Computed values

Within r²SCAN+rVV10, K3Y2US6 (#12) is found to have a field gradient Vzz (Y) of 1.74 ×10²¹ V/m² and a field gradient's asymmetry (Y) of 0.01.
Within DFT-r2SCAN, AgIn (Pmmn) is found to have an elastic constant (C44) of 15.1 GPa, an elastic constant (C55) of 1.7 GPa and an elastic constant (C66) of 7.9 GPa.
KYP2O7 (Cmcm) was studied in DFT-r2SCAN, where its nearest neighbours (P–O) equals 1.51 Å, its nearest neighbours (Y–O) equals 2.21 Å and its nearest neighbours (K–O) equals 2.97 Å.
Ir3Cu2 (#166) was studied in DFT-r2SCAN, where its magnetic moment equals 0.0 μB per atom.
Within r²SCAN+rVV10, C7H15ClN2O4 (#1) is found to have an elastic constant (C45) of 1.1 GPa, an elastic constant (C46) of -1.3 GPa and an elastic constant (C56) of 2.1 GPa.
LiSrSnN (#107) was studied in DFT-r2SCAN, where its plasma frequency equals 4.36 eV, its rms Fermi velocity equals 8.44 ×10⁵ m/s, its resistivity times mean free path equals 22.4 ×10⁻¹⁶ Ω m², its lowest plasma frequency equals 1.53 eV, its highest plasma frequency equals 5.23 eV and its resistivity times mean free path along best axis equals 15.7 ×10⁻¹⁶ Ω m².
Nb2VC2 (C2/m) was studied in DFT-r2SCAN, where its mean interband ε2 from 800 to 2500 nm equals 36.
C6H8FeN4O3 (#2) was studied in DFT-HSE06, where its calculated band gap equals 3.2 eV.
PrAlSi2 (#164) was studied in DFT-r2SCAN, where its states at the Fermi level per eV per atom of its element (Pr 5d) equals 0.36, its states at the Fermi level per eV per atom of its element (Al 3p) equals 0.10 and its states at the Fermi level per eV per atom of its element (Si 3p) equals 0.14.
The 237Np Mössbauer spectrum of HgNpSnCl6 (#149) was studied in r²SCAN+rVV10, where its isomer shift against NpAl2 (Np) equals -3 mm/s.
Within DFT-r2SCAN, Ti2MnNiRh2Al2 (#115) is found to have an elastic constant (C11) of 344 GPa, an elastic constant (C12) of 112 GPa, an elastic constant (C13) of 147 GPa, an elastic constant (C33) of 299 GPa, an elastic constant (C44) of 116 GPa and an elastic constant (C66) of 82.5 GPa.
ZrRhGa5 (#123) was studied in DFT-r2SCAN, where its electrons per atom (filled shells, Zr 4d) equals 3.3, its band centre from the Fermi level (filled shells, Zr 4d) equals -2.97 eV, its electrons per atom (filled shells, Rh 4d) equals 8.4, its band centre from the Fermi level (filled shells, Rh 4d) equals -3.48 eV, its electrons per atom (filled shells, Ga 4s) equals 1.0 and its band centre from the Fermi level (filled shells, Ga 4s) equals -7.17 eV.
Within DFT-r2SCAN, RhZnAl3 (#14) is found to have a nearest neighbours (Zn–Al) of 2.45 Å and a nearest neighbours (Rh–Al) of 2.51 Å.
Within DFT-r2SCAN, YScIrO6 (#163) is found to have a formation energy of -2.5 eV per atom.
Ti4MnN2 (Cmcm) was studied in DFT-r2SCAN, where its mean Bader basin volume (Ti) equals 10.1 Å³, its mean Bader basin volume (Mn) equals 20.4 Å³ and its mean Bader basin volume (N) equals 11.6 Å³.
Within DFT-r2SCAN, ZrTaSb (I4/mmm) is found to have a calculated band gap of 0.0 eV.
Within r²SCAN+U, Ra3MnNb2O9 (P-3m1) is found to have a Curie Weiss temperature of -19 K.
LaPdGe2Si (#107) was studied in DFT-r2SCAN, where its formation energy equals -0.7 eV per atom.
Mn2Rh5AlB2 (#127) was studied in DFT-r2SCAN, where its formation energy equals -0.7 eV per atom.
CuPdPtS4 (#74) was studied in DFT-r2SCAN, where its sizes of spin moments (with spin-orbit coupling, Pd) equals 0.27 μB.
C4H6N4O4 (#2) was studied in r²SCAN+rVV10, where its electrons per atom (filled shells, N 2p) equals 3.3 and its band centre from the valence band top (filled shells, N 2p) equals -6.50 eV.
Within DFT-r2SCAN, PdCu5Zn4 (#12) is found to have a permittivity at 633 nm (ε1) of -13 and a permittivity at 633 nm (ε2) of 6.2.
Within DFT-r2SCAN, HfFe4Rh (#216) is found to have a nearest neighbours (Fe–Fe) of 2.42 Å, a nearest neighbours (Fe–Rh) of 2.85 Å and a nearest neighbours (Hf–Fe) of 2.85 Å.
Within DFT-HSE06, Na2PbHgCl6 (#146) is found to have a calculated band gap of 3.4 eV.
C7H5Br2O2Re (#11) was studied in r²SCAN+rVV10 shifted to the HSE06 gap, where its refractive index at long wavelengths equals 1.97, its electronic permittivity equals 3.90, its refractive index at 589 nm equals 2.05, its birefringence at long wavelengths equals 0.094, its birefringence at 589 nm equals 0.110 and its Abbe number equals 15.
Within DFT-r2SCAN, Ag2SbAsS4 (Imma) is found to have a mean Bader basin volume (Ag) of 18.4 Å³, a mean Bader basin volume (Sb) of 19.4 Å³, a mean Bader basin volume (As) of 16.4 Å³ and a mean Bader basin volume (S) of 22.1 Å³.
Sr2OSe (#14) was studied in r²SCAN+rVV10, where its mean Bader basin volume (Sr) equals 18.6 Å³, its mean Bader basin volume (O) equals 18.5 Å³ and its mean Bader basin volume (Se) equals 41.3 Å³.
Ca3PdPt8 (R-3m) was studied in DFT-r2SCAN, where its absorption of a small sphere in water (400 to 700 nm) equals 18 μm²/μm³ and its absorption of a small sphere in water (700 to 1350 nm) equals 3.9 μm²/μm³.
Within r²SCAN+rVV10 shifted to the HSE06 gap, Tl3Er3PaS8 (#166) is found to have a refractive index at long wavelengths of 2.38, an electronic permittivity of 5.68, a refractive index at 589 nm of 2.56, a birefringence at long wavelengths of 0.016, a birefringence at 589 nm of 0.042 and an onset of direct absorption at 1 per μm of 2.00 eV.
RhAuBi4 (P4/mmm) was studied in r²SCAN+rVV10, where its colour CIELAB (L*) equals 81, its colour CIELAB (a*) equals 4, its colour CIELAB (b*) equals -2 and its colour CIELAB (C*) equals 4.
Within r²SCAN+rVV10, YSc2In3Se6 (#12) is found to have a shear modulus of 26.9 GPa, a Young's modulus of 67.5 GPa, a Poisson ratio of 0.25, a density of 5.31 g/cm³, a hydrostatic bulk modulus of 45.9 GPa and a universal anisotropy index of 0.70.
Within DFT-HSE06, Mn8O13F3 (#6) is found to have a calculated band gap of 0.8 eV.